Computed values

Formula	Space group	System	Functional	Result
wurtzite aluminium nitride	P6_3mc	Ca–Ga defect pair (Ca_Al–Ga_Al), charge +1, spin 1, about C1 symmetry, nucleus: Ga with 4 N at 1.92 to 1.95 Å, part of the defect, 1.95 Å from the atom with the most spin	PBEsol on HSE06 geometries	⁶⁹Ga quadrupole coupling constant 15.7 MHz; local spin population from Voronoi analysis -0.002 electrons
α-gallium mononitride	-	F–Fe defect pair (F_N–Fe_Ga), charge +1, spin 2, about Cs symmetry, nucleus: Ga with 4 N at 1.92 to 1.96 Å, 3.21 Å from the atom with the most spin, mean of 2 alike	HSE06	⁶⁹Ga quadrupole coupling constant 6.24 MHz; quadrupolar asymmetry parameter ηQ 0.39; local spin population from Voronoi analysis 0.009 electrons; l = 0 projected spin population in the atom's PAW sphere 0.003 electrons; p-orbital spin population in the atom's PAW sphere 0.005 electrons; atomic d spin population ρd (PAW sphere) 0.003 electrons
β-gallia	-	In–vacancy defect pair (In_Ga–V_Ga), charge -2, spin 1/2, on the Ga site with 4 O at a mean 1.84 Å and the Ga site with 6 O at a mean 2.00 Å, about Cs symmetry, nucleus: Ga with 6 O at 1.91 to 2.11 Å, 1.97 Å from the atom with the most spin, mean of 2 alike	r²SCAN on HSE06 geometries	⁶⁹Ga quadrupole coupling constant 11.5 MHz; local spin population from Voronoi analysis -0.008 electrons